According to MS2, orthorhombic ZrTaSi2 (Pmm2) (remark: doubtful: the average over energy may be far from the value at the Fermi level itself, and can even change the other way) has a DOS near EF (about ±0.2 eV) of 0.522 states/eV per atom. At the DFT-PBE level, orthorhombic Hf3CN2 (Immm) shows a DOS near EF (about ±0.2 eV) of 0.256 states/eV per atom. At the r²SCAN+rVV10 level, tetragonal MnFeCo2 (I-4m2) (at the lattice parameters of MnFePt2) shows a DOS near EF (about ±0.2 eV) of 1.046 states/eV per atom, an avg. Fermi velocity vF of 2.425 10⁵ m/s, a spin polarization around the Fermi energy of -44.16 % and a largest on-site spin moment of 3.682 μB. According to DFT-PBE, tetragonal Mn2AuZn (P4/mmm) (remark: not the ground state) has a DOS near EF (about ±0.2 eV) of 0.609 states/eV per atom, an avg. Fermi velocity vF of 4.397 10⁵ m/s, a spin polarization around the Fermi energy of -43.82 % and a largest on-site spin moment of 3.673 μB. According to PBE+D3(BJ), orthorhombic SnGeSe4 (Cmmm) has a DOS near EF (about ±0.2 eV) of 0.445 states/eV per atom. According to PBE+U, hexagonal Ti4TeSe3 (P-6m2) (at the lattice parameters of Ti4TeS3) has a DOS near EF (about ±0.2 eV) of 0.509 states/eV per atom. According to PBE+D3(BJ), hexagonal NbWS4 (P-6m2) has a DOS near EF (about ±0.2 eV) of 0.423 states/eV per atom. At the revTPSS level, monoclinic MnFePd3Pt3 (P2/m) shows a DOS near EF (about ±0.2 eV) of 0.746 states/eV per atom, a spin polarization around the Fermi energy of -2.33 % and a largest on-site spin moment of 3.771 μB. At the DFT-PBEsol level, face-centered cubic Ir (at a pressure of 8 GPa) shows a DOS near EF (about ±0.2 eV) of 0.883 states/eV per atom and an avg. Fermi velocity vF of 8.167 10⁵ m/s. At the DFT-PBEsol level, GaAlB2N4 (P3m1) shows a DOS near EF (about ±0.2 eV) of 0.164 states/eV per atom. According to DFT-PBE, cubic TiAl2 (Fm-3m) has a DOS near EF (about ±0.2 eV) of 0.676 states/eV per atom and an avg. Fermi velocity vF of 4.240 10⁵ m/s. According to DFT-PBE, trigonal PdPtSbBi (P3m1) has a DOS near EF (about ±0.2 eV) of 0.530 states/eV per atom and an avg. Fermi velocity vF of 7.235 10⁵ m/s. At the DFT (r2SCAN) level, trigonal AuNiSb2 (P-3m1) shows a DOS near EF (about ±0.2 eV) of 0.413 states/eV per atom and an avg. Fermi velocity vF of 7.087 10⁵ m/s. When Mn3GaN (Pm-3m) is measured, the ordered moment is 2.34 μB (cubic, for Mn, 4.2 K). According to revPBE, cubic Mn3GaN (Pm-3m) has a DOS near EF (about ±0.2 eV) of 0.661 states/eV per atom, a spin polarization around the Fermi energy of -29.90 % and a largest on-site spin moment of 0.956 μB. According to DFT (r2SCAN), tetragonal Ag2HgO2 (I4/mmm) (at the lattice parameters of K2HgO2) (remark: doubtful) has a DOS near EF (about ±0.2 eV) of 0.132 states/eV per atom. According to DFT-PBE, hexagonal Pt4Ge3Si3 (P-6m2) (uniaxially strained by +1% along [11-20]) has a DOS near EF (about ±0.2 eV) of 0.355 states/eV per atom, a strain energy of 0.323 meV atom⁻¹ and a uniaxial normal stress (compression negative) of 0.696 GPa. At the r²SCAN+rVV10 level, ZrSi2C3 (P3m1) shows a DOS near EF (about ±0.2 eV) of 0.292 states/eV per atom. At the DFT (LDA) level, Nb4AlCN4 (R3m) (at 7.5 GPa) shows a DOS near EF (about ±0.2 eV) of 0.268 states/eV per atom. At the LAK level, tetragonal TaRuCo2 (P4/mmm) (under +4.5% shear between [001] and [110]) shows a DOS near EF (about ±0.2 eV) of 0.846 states/eV per atom, an avg. Fermi velocity vF of 3.368 10⁵ m/s, a strain energy of 14.50 meV atom⁻¹ and a shearing stress of 7.795 GPa. At the DFT-PBE level, cubic BaSrFeBiSe6 (F-43m) shows a DOS near EF (about ±0.2 eV) of 0.887 states/eV per atom, a spin polarization around the Fermi energy of -18.17 % and a largest on-site spin moment of 2.688 μB. According to DFT (r2SCAN), BaCaVO4 (I4mm) has a DOS near EF (about ±0.2 eV) of 0.354 states/eV per atom, a spin polarization around the Fermi energy of 94.37 % and a largest on-site spin moment of 0.973 μB. According to DFT-PBE, monoclinic Pt2PdNiSi4 (Pm) has a DOS near EF (about ±0.2 eV) of 0.283 states/eV per atom. At the AM05 level, WMo2 (P-3m1) shows a DOS near EF (about ±0.2 eV) of 0.559 states/eV per atom and an avg. Fermi velocity vF of 7.494 10⁵ m/s. At the DFT (LDA) level, tetragonal FeCoPt (I4mm) (at the lattice parameters of FeCoNi) shows a DOS near EF (about ±0.2 eV) of 1.591 states/eV per atom, an avg. Fermi velocity vF of 2.944 10⁵ m/s, a spin polarization around the Fermi energy of 24.74 % and a largest on-site spin moment of 0.853 μB. According to DFT (r2SCAN), orthorhombic CuAlTe2 (Amm2) has a DOS near EF (about ±0.2 eV) of 0.224 states/eV per atom and an avg. Fermi velocity vF of 8.957 10⁵ m/s. According to DFT-PBE, monoclinic Ta3Nb2C5 (C2/m) (biaxially strained by -2.4% in the (001) plane) has a DOS near EF (about ±0.2 eV) of 0.324 states/eV per atom, a strain energy of 29.62 meV atom⁻¹ and an average in-plane stress (σxx + σyy)/2 (tensile > 0) of -18.15 GPa. At the DFT-PBE level, Ba2SbI (P4/mmm) (+1.6% biaxial strain in the (001) plane) (remark: doubtful) shows a DOS near EF (about ±0.2 eV) of 0.136 states/eV per atom. According to vdW-DF-cx, cubic CoAl (Pm-3m) (at the lattice parameters of IrAl) has a DOS near EF (about ±0.2 eV) of 0.615 states/eV per atom, an avg. Fermi velocity vF of 2.659 10⁵ m/s and a largest on-site spin moment of 0.000 μB. According to rSCAN, tetragonal Sr3Hf3In2C2 (P-4m2) has a DOS near EF (about ±0.2 eV) of 0.255 states/eV per atom. At the DFT (r2SCAN) level, orthorhombic Nb3VCN3 (Pmm2) (uniaxially strained by -1% along [010]) shows a DOS near EF (about ±0.2 eV) of 0.521 states/eV per atom. According to DFT (r2SCAN), rhombohedral GeSn4 (R-3m) (+2.4% axial strain along [010] at fixed cross-section) has a DOS near EF (about ±0.2 eV) of 0.054 states/eV per atom. According to DFT (LDA), orthorhombic Mn2AlC2 (Cmmm) has a DOS near EF (about ±0.2 eV) of 0.750 states/eV per atom and a largest on-site spin moment of 0.001 μB.